| crystal | space group | method | EFG tensor eigenvalue Vzz for La [×10²¹ V/m²] | ηQ(La) | magnitude of CQ(La) [MHz] | frequency of the uppermost La NQR line [MHz] | EFG tensor eigenvalue Vzz for Ge [×10²¹ V/m²] | ηQ(Ge) |
|---|---|---|---|---|---|---|---|---|
| La4Ge2Sb | I-42d | r2SCAN | -6.03 | 0.74 | 30.0 | 6.06 | 4.59 | 0.80 |